Calculated properties

We ran PET-OMat-S (machine-learned potential) on LuRh₂InBi in I4mm, No. 107 and found that its cell volume per atom is 24.1 Å^3/atom.